DFT results

Cl-terminated α-cristobalite SiO2(101) (4.9 Cl nm⁻²), etch step (*O)3SiCl + HF(g) + HF(g) → (*O)2SiClF + *OH + HF(g) (HF breaking the Si-O back bond, with a second HF as the proton's relay), simulation cell of 1.63 nm² by HSE06-D3(BJ)//r²SCAN+rVV10 with a ωB97M-V cluster correction (remark: not checked against measurements; a better way to the gas may need less) -> desorption energy E_des of the volatile product 0.17 eV
(0001) face of β-Si3N4 bearing 6.0 NH2 and 6.0 NH per 100 Å², reaction N-H* + As(NMe2)3 → N-As(NMe2)2* + HNMe2 (first ligand exchange), in-plane supercell area of 1.50 nm² by RPBE//r²SCAN+rVV10 (remark: not checked against measurements; includes a rearrangement after desorption) -> desorption energy of the gaseous byproduct -1.74 eV